First-principles data

DFT-r2SCAN gives Pb7Ge4Si [P3m1] (on the lattice of Sn7Ge4Si) a density of states within about 0.4 eV of the Fermi level of 0.211 states/eV per atom.

GW (G0W0 from r²SCAN) predicts that Ba3Bi4O9 [R32] has a theoretical band gap of 2.24 eV.

r²SCAN+SOC gives orthorhombic W3Ta [Immm, no. 71] a volume of 16.3 Å³ per atom.

DFT-HSE06 predicts that monoclinic SrP4 [P21/c, no. 14] has a volume of 25.3 Å³ per atom.

optB88-vdW gives delafossite YCuO2 [R-3m] (+1% uniaxial strain along [11-20]) an energy relative to the unstrained cell of 0.612 meV/atom and a uniaxial stress, positive in tension of 1.435 GPa.

DFT-r2SCAN gives In4PAs3 [Amm2] a lowest optical phonon at the zone centre (negative if imaginary) of 44.91 cm⁻¹, a mean lattice thermal conductivity at 300 K of 28.45 W/(m K) and a mean lattice thermal conductivity at 300 K with a single isotope of each element of 28.50 W/(m K).

DFT-HSE06 predicts that K2NiF4-type dibarium stannate (strained +3% in shear between [001] and [100]) has a theoretical band gap of 4.45 eV.

HSEsol predicts that Ti2Mo2Pt [I4/mmm] has a theoretical band gap of 0.00 eV.

When unstrained LaLuO3 (perovskite, Pnma) is measured, the static permittivity is 22 (single crystal). DFT-r2SCAN gives LaLuO3 [Pnma] (+1% uniaxial strain along [100]) a static dielectric constant of 32.3.

DFT-PBEsol gives orthorhombic NiNbTi [Fmmm, no. 69] a longitudinal speed of sound in a polycrystal of 5.839 km/s, a transverse speed of sound in a polycrystal of 2.719 km/s and an elastic Debye temperature of 371.8 K.

DFT-HSE06 gives rhombohedral TaAu3SSe3 [R3m, no. 160] a mean electron effective mass of 0.24 electron masses.

DFT-r2SCAN predicts that CrB-type nickel monoboride (-4.5% strain applied along the [010] axis) has a density of states within about 0.2 eV of the Fermi level of 0.300 states/eV per atom, a mean Fermi velocity of 4.548 10⁵ m/s, an energy relative to the unstrained cell of 22.53 meV/atom and a uniaxial stress, positive in tension of -20.98 GPa.

PET-OMat-S (machine-learned potential) gives monoclinic SrBaH3Br [C2/m, no. 12] a volume of 20.4 Å³ per atom.

DFT-PBEsol gives monoclinic ordered In0.5Ga0.5As0.25P0.5Sb0.25 [P2, no. 3] ((100) plane strained biaxially by +2%, remaining dimensions unchanged) an energy relative to the unstrained cell of 8.437 meV/atom and a mean in-plane stress, positive in tension of 2.549 GPa.

rVV10 gives orthorhombic Al4YMg [Immm, no. 71] (remark: doubtful: it includes the strain energy of another functional's geometry) a formation energy of -0.26 eV per atom.

DFT-HSE06 gives tetragonal LaCaBa10 [I4/mmm, no. 139] (biaxial ε∥ = +1%, (100) plane) a density of states within about 0.4 eV of the Fermi level of 1.288 states/eV per atom, an energy relative to the unstrained cell of 0.672 meV/atom and a mean in-plane stress, positive in tension of 0.173 GPa.